C<sub>3</sub>H<sub>4</sub>CuN<sub>3</sub>S (space group P2<sub>1</sub>/c) was studied in DFT-HSE06, where its theoretical least direct gap equals 3.87 eV and its theoretical band gap with spin-orbit coupling equals 3.73 eV.